First-principles data

Calculations on Gd2HgSe4 (I-42d, tetragonal) (transition: Néel) with r2SCAN fit to orders, mean field yield a T_N^MF (total-energy mapping) of 5 K.

Calculations on BaCoO2 (P3121, trigonal) with r2SCAN+U fit to orders, mean field yield a T_N^MF (total-energy mapping) of 281 K.

With r2SCAN+U+rVV10 fit to orders, mean field, we obtain for NaVF3 (R-3c) a T_N^MF (total-energy mapping) of 36 K.

With r2SCAN+U+rVV10 fit to orders, mean field, we obtain for RbCoO2 (I-42d, tetragonal) (transition: Néel) a T_N^MF (total-energy mapping) of 1134 K.

With r2SCAN+U fit to orders, mean field, we obtain for LiFe2AsO6 (Pmn21, orthorhombic) (transition: Néel) a T_N^MF (total-energy mapping) of 470 K.